- C (Fd-3m), Ni on C's site, charge 0, spin 1, about C3v symmetry, nucleus: Ni with 4 C at 1.76 to 1.77 Å, part of the defect and with the most spin: hybrid DFT (HSE06) (remark: transition-metal guests' couplings missed their lab check; much of the isotropic part may be the PAW potential's error; the orbital term is left out, and may be large) A_iso(⁶¹Ni) 19.9 MHz
- monoclinic ZrO2 (P21/c), Ni on Zr's site, charge 0, spin 1, about C1 symmetry, nucleus: Ni with 6 O at 1.86 to 2.18 Å, part of the defect and with the most spin: r2SCAN on HSE06 geometries (remark: transition-metal guests' couplings missed their lab check; a lower, rearranged state exists; much of the isotropic part may be the PAW potential's error; the orbital term is left out, and may be large) A_iso(⁶¹Ni) 19.5 MHz